Computed values

monoclinic InRuY (space group P2₁/m, No. 11) by r2SCAN => states at the Fermi level 0.61 per eV per atom
K3La(PO4)2 (space group P21/m) by r2SCAN => hole mass (along a) 8.7 m_e, hole mass (along b) 11 m_e, hole mass (normal to the ab plane) 26 m_e
monoclinic Hf₃In₂S₆ (space group C2/m, No. 12) by r2SCAN => mean Bader basin volume (In) 33.8 Å³, mean Bader basin volume (Hf) 12.3 Å³, mean Bader basin volume (S) 27.7 Å³
tetragonal Cl₂Cs₂F₄Se (space group I4/mmm, No. 139) by r2SCAN+rVV10 shifted to the HSE06 gap => theoretical onset above band gap 0.01 eV, onset of direct absorption at 10 per μm 3.48 eV, direct absorption at 589 nm 0.00 per μm, efficiency of an ideal solar cell 0.5 μm thick by direct absorption 1.4 %
tetragonal CdMg₂S₄Zn (space group I4̄2m, No. 121) by r2SCAN shifted to the HSE06 gap => refractive index at 589 nm (across c) 2.21, refractive index at 589 nm (along c) 2.19
rhombohedral Hf₂In₂Rh₃ (space group R3̄m, No. 166) by r2SCAN => electrons per atom (filled shells, In 5p) 2.2, band centre from the Fermi level (filled shells, In 5p) -3.32 eV
Pd8Bi2Sb (space group C2/m) by r2SCAN => electrons per atom (filled shells, Sb 5s) 1.6, band centre from the Fermi level (filled shells, Sb 5s) -10.30 eV, electrons per atom (filled shells, Sb 5p) 3.1, band centre from the Fermi level (filled shells, Sb 5p) -4.64 eV
tetragonal Ag₃RhSn₄Sr₂ (space group P4̄m2, No. 115) by r2SCAN => electrons per atom (filled shells, Rh 4d) 8.6, band centre from the Fermi level (filled shells, Rh 4d) -2.08 eV, electrons per atom (filled shells, Ag 4d) 9.8, band centre from the Fermi level (filled shells, Ag 4d) -5.39 eV, electrons per atom (filled shells, Sn 5s) 1.6, band centre from the Fermi level (filled shells, Sn 5s) -7.48 eV
orthorhombic Ca₂Ni₃Sn₅ (space group Cmc2₁, No. 36) by r2SCAN => formation energy -0.40 eV per atom
hexagonal B₂Ir₃Pr (space group P6/mmm, No. 191) by r2SCAN => absorption of a small sphere in water (400 to 700 nm) 13 μm²/μm³, absorption of a small sphere in water (700 to 1350 nm) 4.7 μm²/μm³
trigonal Al₂Ge₂Sr (space group P3̄m1, No. 164) by r2SCAN => volume 23.1 Å³ per atom
hexagonal B₂Ru₃Th (space group P6/mmm, No. 191) by r2SCAN => nearest neighbours (Ru–B) 2.21 Å, nearest neighbours (Th–Th) 3.08 Å